DFT results

MS1 run on tetragonal MoGeO4 (#109), (1 1 0) surface plane, t_film = 6.8 Å finished: net spin moment = 0.00 μ_B/atom
AM05+U run on willemite (zinc silicate) finished: conduction-band effective mass = 0.39 m_e
MS-PBEl run on orthorhombic Ti2NbAl3 (#65), (0 1 0) surface plane, t_film = 11.9 Å finished: work function Φ = 3.87 eV
DFT (LDA) run on monoclinic PdAgBr6 (#12) finished: mean density of states in a window of roughly ±0.4 eV centred on EF = 0.545 states/eV per atom